Calculated properties

Formula	Case	Method	Remark	Adsorption energy prior to reaction, negative for binding [eV]	E_rxn (separated products vs. separated reactants) [eV]	Reaction energy at the most stable site found, from separated reactants to separated products [eV]	Energy of reaction from isolated reactants to adsorbed products, before any product desorbs [eV]	Desorption energy of the gas-phase product [eV]
β-Si3N4(0001) terminated with 6.0 NH2 and 6.0 NH groups per nm²	reaction N-H* + InMe3 → N-InMe2* + CH4 (first ligand exchange), 1.50 nm² cell	ωB97M-V//r²SCAN+rVV10	not checked against measurements	-1.07	-0.79	-1.22	-0.99	0.21